Formula & Space group & Case & Theory & Result \\
\hline
RuCuCo & P3m1 & - & rSCAN & density of states within about 0.4 eV of the Fermi energy 0.847 states/eV per atom; largest local spin magnetic moment μ_spin 1.873 μ_B \\
Co2Si & Pnma & no spin & LDA & density of states within about 0.4 eV of the Fermi energy 1.062 states/eV per atom \\
Mo₃ZrCr₄N₈ & Cm & -3.6% axial strain along [010] at fixed cross-section & PBEsol & density of states within about 0.4 eV of the Fermi energy 0.530 states/eV per atom; E_strained − E_unstrained 22.12 meV atom⁻¹; axial stress under uniaxial loading (tensile positive) -22.06 GPa \\
Mo₂SnTaSe₈ & P-6m2 & - & optB88-vdW & density of states within about 0.4 eV of the Fermi energy 0.397 states/eV per atom \\